Simulation summary

Q: What does r2SCAN meta-GGA give for a Hf-for-Ti substitution (HfTi) (site 1 of 2) in monoclinic NbTi3O8 (niobium titanium oxide) (space group C2/m) (1/12 substitution) (remark: doubtful)?
A: The substitutional energy is -1.02 eV.

Task: estimate the vdW-DF2 result for the (010) surface of monoclinic CuVO3 (copper vanadium oxide) (space group Cm) (film 11.0 angstroms in thickness).
Answer: E_vac − E_VBM 5.29 eV

Q: What does r2SCAN meta-GGA give for Sb substituting for Si in Zr2Ge3SiN8 (space group R3m) (1 in 4)?
A: The length of lattice vector a is 5.986 Å, the c-axis lattice parameter is 15.60 Å, the average distance from the dopant site to its 3 nearest neighbors is 2.025 Å and the change in cell volume per atom is 0.586 %.

Q: What does r2SCAN meta-GGA give for tetragonal CuAgMnSiS4 (space group I-4)?
A: The harmonic mean of the directional hole effective masses is 0.567 m0, the G_Hill is 23.18 GPa, the VRH Young's modulus is 62.98 GPa, the largest atomic spin magnetic moment is 4.375 μB, the ΔH_mix relative to Cu2MnSiS4 (I-42m) and Ag2MnSiS4 (I-42m) is 7.469 meV/atom and the Poisson's ratio (Hill) is 0.358.

Q: What does PET-OMat-S (machine-learned potential) give for the neutral Ni vacancy (VNi) in cubic intermetallic Mg2NiAg (space group Fm-3m) (relative to the pure elements, supercell of 32 atoms)?
A: The E_form is 0.38 eV.

Task: estimate the r2SCAN meta-GGA result for the (100) surface of orthorhombic intermetallic MnFe7 (space group Cmmm) (film 6.9 angstroms in thickness).
Answer: net magnetization 2.98 μ_B/atom

Q: What does MS1 give for PtAuAl2 (space group P21/c) (remark: doubtful: it includes the strain energy of another functional's geometry)?
A: The ΔEf is -0.81 eV/atom.

Q: What does HSE06 hybrid DFT give for a Na-for-Mg substitution (NaMg) in monoclinic MgMoF5 (magnesium molybdenum fluoride) (space group C2/c) (1/4 substitution) (remark: not the ground state; doubtful: it includes the strain energy of another functional's geometry)?
A: The substitutional energy is 2.19 eV.

Task: estimate the DFT (PBEsol) result for tetragonal intermetallic Co5Pd (space group P4/mmm).
Answer: ΔEf 0.06 eV/atom

Q: What does DFT (PBEsol) give for tetragonal NbIr3AlSi (niobium iridium aluminum silicide) (space group I4/mmm)?
A: The average volume per atom is 13.9 Å³ per atom.

Q: What does r2SCAN meta-GGA give for the (110) surface of TiHfCN (space group P4/mmm) (8.8 Å film)?
A: The average nearest-neighbor distance ⟨dNN⟩ is 2.135 Å, the height difference between the highest and lowest nuclei in the film is 6.719 Å and the min. internuclear distance is 2.027 Å.

Q: What does PBEsol+SOC give for Mg2CrCo3S8 (space group R-3m) (remark: not the ground state)?
A: The largest atomic spin magnetic moment is 2.767 μB and the max. abs. orbital moment on a single atom is 0.020 μB.

Q: What does rVV10 give for monoclinic ZrPt4S5Se5 (space group Cm)?
A: The average volume per atom is 21.6 Å³ per atom.

Q: What does DFT-LDA give for the (100) surface of V7Si (space group I4/mmm) (6.3 Å film)?
A: The electronic density of states near the Fermi level (within about 0.2 eV) is 1.590 states/eV per atom.

Task: estimate the HSE06 hybrid DFT result for the (110) surface of monoclinic MgZnSi2O6 (space group C2/c) (film 12.9 angstroms in thickness).
Answer: surface energy 0.91 J/m2

Task: estimate the HSE06 hybrid DFT result for the (0001) surface of trigonal intermetallic Ta2WCo9 (space group P-3m1) (film 18.6 angstroms in thickness).
Answer: calculated energy gap 0.00 eV